First-principles data

[GGA-PBEsol] Si2Ge5C [P3m1]: enthalpy of formation = 0.30 eV per atom
[GGA-PBEsol] tetragonal K₃TaNb₂O₉ [P4mm, tetragonal], [110], [001] shear strain component = +4.5% (remark: doubtful: the cells may differ in a second way, such as a distortion that only some of them made, so their differences needn't come from the stated change): calculated energy band gap = 1.93 eV
[GLLB-SC] cubic CsTlF₃ [Fm3̄m, cubic]: orientationally averaged effective hole mass (harmonic average) = 1.011 m_0
[PBEsol+D3] orthorhombic PbSiGe₆ [Amm2, orthorhombic], -1.6% strain applied along the [010] axis (remark: doubtful: the k-mesh, or the interpolation on it, may be too coarse): average DOS within approximately ±0.2 eV of the Fermi level = 0.062 states/eV per atom
[GGA-PBE] hexagonal LaAgZn [P6̄m2, hexagonal], +1% strain applied along the [112̄0] axis: volume per atom = 24.0 Å3/atom
[PBE+D3(BJ)] In2TeSe [Cm], -3.6% biaxial strain in the (001) plane: first-shell In bond distance (max.) = 2.816 Å, strain component in the direction normal to (001) = 2.666 %
[GGA-PBE] HfS₂, two-dimensional structure, uniaxial ε = -1% along the shortest lattice translation: total energy per atom referenced to zero strain = 0.952 meV per atom, uniaxial stress as force per unit width (positive for tension) = -0.798 N/m
[HSE] h-BN [P6₃/mmc, hexagonal]: calculated energy band gap = 4.80 eV [measured: band gap 6.4 eV (hexagonal, approximate)]
[GGA-PBEsol] orthorhombic HfNb₂TiO₈ [Cmm2, orthorhombic], +1.5% strain applied along the [001] axis: first-shell Hf bond distance (max.) = 2.086 Å, mean transverse normal strain = -0.495 %
[SCAN] cubic CdSc₂O₄ [Fd3̄m, cubic]: calculated energy band gap = 3.21 eV
[SevenNet-0 (machine-learned potential)] tetragonal CrVO₄ [I4₁md, tetragonal], [100], [001] shear strain component = +0.75%: total energy per atom referenced to zero strain = -0.911 meV per atom, shearing stress = -0.045 GPa
[PET-OMat-S (machine-learned potential)] tetragonal CoPt₃Ge₂Si₂ [P4mm, tetragonal]: enthalpy of formation = -0.38 eV per atom